Calculated properties

Task: estimate the DFT-r2SCAN result for an In atom (bonded to 6 O at 2.08 to 2.49 Å) in a-InGaZnO4 (cooling rate 270 K/ps) (defect-free quenched configuration #4) (remark: such values missed their lab check, which had only other elements; a learned potential made the glass).
Answer: quadrupole coupling constant C_Q of ¹¹⁵In -199 MHz and electric field gradient asymmetry parameter 0.79